Simulation summary

Ni4GeSn (space group P-6m2)
functional: SevenNet-l3i5 (machine-learned potential)
elastic constant C44: 8.96 GPa
Poisson's ratio (Hill average): 0.455